At the TASK level, vacant As site near the boundary between Al2O3 and In0.5Ga0.5As(110) (depth 5.0 Å into In0.5Ga0.5As from interface 1 (top In0.5Ga0.5As(110)/Al2O3 interface), bonded to 2 Ga and 2 In) (remark: one site in one model; one charge is only metastable; includes a wider rearrangement of the stack; not converged with the cell's size; the same calculation in HSE06 missed its lab check) shows an ε(-1/-2) − E_VBM, In0.5Ga0.5As of 1.09 eV, an ε(-1/-3) − E_VBM, In0.5Ga0.5As of 0.99 eV and an ε(-2/-3) − E_VBM, In0.5Ga0.5As of 0.89 eV.